Computed values

amorphous In-Zn oxide (In:Zn = 2:1), O atom (bonded to 2 In and 1 Zn; 3.34 Å from the defect) at an O vacancy holding one H (charge -1; as H on metal; the missing O was bonded to 4 In; nearest metals In at 1.7 Å, In at 2.4 Å, In at 2.5 Å, In at 2.5 Å and Zn at 2.8 Å); HSE06 on r2SCAN geometries (remark: such values missed their lab check; a learned potential made the glass; it may ionize in a larger cell; metals trap two of the electrons, and in HSE06 such forms are almost never as stable as charge +1; includes a lasting rearrangement of the glass); ¹⁷O quadrupolar coupling constant C_Q 4.77 MHz
amorphous ternary oxide containing indium and gallium in a mole ratio of 1 to 1, O atom (bonded to 4 In; to 3 In without the defect; 3.42 Å from the defect) at an O vacancy (charge +2; the missing O was bonded to 3 In and 1 Ga; nearest metals In at 2.4 Å, In at 2.4 Å, Ga at 2.5 Å, In at 2.6 Å and Ga at 3.1 Å); DFT (r2SCAN) (remark: such values missed their lab check; a learned potential made the glass; includes a lasting rearrangement of the glass); ¹⁷O quadrupolar coupling constant C_Q 1.62 MHz; quadrupolar asymmetry 0.34
amorphous indium gallium zinc oxide with an atomic ratio of In:Ga:Zn = 2:1:3, O atom (bonded to 3 In at 2.08 to 2.22 Å), defect-free, quenched sample 5; LAK on r2SCAN geometries (remark: such values missed their lab check; a learned potential made the glass); ¹⁷O quadrupolar coupling constant C_Q 3.10 MHz
amorphous ternary oxide containing indium and gallium in a mole ratio of 2 to 1, O atom (bonded to 3 In and 1 Ga; 3.13 Å from the defect) at interstitial H (charge +1; as a hydroxyl; nearest metals In at 2.5 Å, In at 2.5 Å, In at 2.6 Å, In at 2.9 Å and Ga at 3.0 Å); DFT (r2SCAN) (remark: such values missed their lab check; a learned potential made the glass); ¹⁷O quadrupolar coupling constant C_Q 2.12 MHz; quadrupolar asymmetry 0.74